Compound & Space group & System & Method & Remark & Result \\
\hline
a free-standing (001) film of 6 cation layers cut from monoclinic (P21/c) HfO2 & - & 2×1 cell, bare, doped with 1 Be for Hf and 1 O vacancy per 53 Å² cell, dopants in the middle layers & r²SCAN+rVV10 & not checked against measurements; the doped film is only metastable & mean effective coordination number of Be 2.9; mean bond length of Be 1.546 Å; mean Bader charge of Be 1.73 e; shortest distance from Be to O vacancy 2.76 Å; mean change in the bond vectors far from the dopants 0.05 Å \\
HF attack on the Si-O bond of the SiF₃-OAl(OH)₃⁻ cluster, a model of Al silicate, in water & - & 3 added explicit waters, c(etchant) = 1 mol/L, associative path instead of the lowest path located & LC-ωPBE-D3(BJ)/SMD//B3LYP-D4 & this method missed its lab check; the metal has fewer neighbors than in many solids, so may react far more easily than its film; the metal may hold too few waters; forms with a further bridge, which can be much lower, were left out & Gibbs energy barrier at 25 °C (largest rise from the reactants or any minimum reached first) 36.9 kJ/mol \\
the aqueous oxidation of the Si-Si bond of SiHF2-SiH3 (a cluster model of silicon) by H2O2 with NH3 & - & 3 further explicit waters, etchant at 1 mol/L, its parts already together, an alternative to the lowest path found, multistep oxidation & r²SCAN-D4/SMD//B3LYP-D4 & this method missed its lab check & Gibbs energy barrier at 25 °C (largest rise from the reactants or any minimum reached first) 26.8 kJ/mol \\
bare Si(100) in the p(2×2) buckled-dimer reconstruction & - & Mo atom (in ClMoO2; bonded to 2 O and Cl, and to Si of the surface) of reacted MoO2Cl2 (split into ClMoO2 (on Si) and Cl (on Si)), coverage = 0.85/nm2 & r²SCAN ΔSCF on r²SCAN+rVV10 geometries & not checked against measurements; other products may be lower; about the mean of a spin-split line; less sure for a transition metal in a compound & initial-state part of the Mo 3d5/2 shift (relative to Mo bonded to 2 O and 2 Cl in gaseous MoO2Cl2) -2.14 eV \\
aminated m-HfO₂(001) surface with bridging NH₂ and bridging OH coverages of 3.8 and 3.8 nm⁻², respectively & - & O atom (in C5HF6O2; bonded to C, and to Hf of the surface) of reacted hexafluoroacetylacetone (enol) (split into C5HF6O2 (on Hf) and H (on O)), coverage = 0.95/nm2 & HSE06 ΔSCF on r²SCAN+rVV10 geometries & its lab check passed, but had no case like this; the surface is metastable, as it has a lower form; other products may be lower & core-level O 1s binding energy (from the vacuum level of the adsorbate-free surface, calibrated to one measured line) 536.32 eV; core-level O 1s binding-energy shift (relative to the substrate's own line) 1.62 eV \\
Si₂H₆ on Si-terminated C54 TiSi₂(111) with 5.9 preadsorbed I atoms per nm² & - & periodic surface cell of 1.36 square nanometres & RPBE//rev-vdW-DF2 & the same calculation in rev-vdW-DF2 missed its lab check on clean surfaces; an adsorbed state may be short-lived; the layer has a lower arrangement that the search missed; it binds differently on the clean surface & change in adsorption energy from the clean surface (positive if weaker) 0.16 eV \\
bare Ru(0001) & - & band of the skeletal bend at Ru bonded to C and 9 Ru (mixed with the skeletal bend at CH2 bonded to C and three Ru; antisymmetric Ru-C stretch of CH2 bonded to C and three Ru; 2 modes per cell) at the reacting site after the step ZnEt* → Zn* + Et* (earlier: ZnEt2 dissociates at its bond to Et), 1.0 nm² cell & r²SCAN+rVV10 & the product may have lower forms & share of the named motion in the band 38 % \\
Al & Fm-3m & Be on Al's site & DFT (r2SCAN) & - & magnetic moment of Be 0 μB; relaxation volume -6.8 Å³; shortest Be-Al distance 2.77 Å \\